Computed values

With r²SCAN, we obtain for monoclinic Na2ScInSe4 in P2/m an energy above the ground-state hull of 17 meV/atom, a cohesive energy of 3.75 eV per atom and a calculated density of 4.59 g cm⁻³.
Calculations on monoclinic Rb3KO2 in C2/m with r2SCAN+rVV10 yield an energy above the ground-state hull of 7 meV/atom, a cohesive energy of 2.66 eV per atom and a calculated density of 3.77 g cm⁻³.